First-principles data

According to HSE06, Y<sub>5</sub>N (R-3m) (ε_[1-100] = -2.25%, uniaxial) has a density of states N(E) averaged over approximately E<sub>F</sub> ± 0.2 eV of 0.823 states/eV per atom, a strain-induced change in total energy of 4.122 meV/atom and an applied uniaxial stress (σ > 0 for tension) of -2.151 GPa.

According to HSE06, Al<sub>3</sub>AuO<sub>6</sub> (P-1) (under an applied pressure of 2 GPa) has a calculated E<sub>g</sub>^dir of 3.573 eV.

At the mBEEF level, BiSbSe<sub>3</sub> (C2/m) (remark: doubtful: it includes the strain energy of another functional's geometry) shows a heat of formation of -0.20 eV atom⁻¹.

At the PET-OMat-S (machine-learned potential) level, BaAgGa<sub>3</sub> (I4mm) shows an elastic stiffness coefficient c<sub>44</sub> of 27.03 GPa, a Poisson's ratio (Voigt–Reuss–Hill average) of 0.277, a longitudinal sound velocity v<sub>l</sub> (polycrystalline) of 3.425 km/s, an aggregate shear-wave velocity V<sub>S</sub> of 1.904 km/s and a Debye temperature derived from elastic moduli of 219.2 K.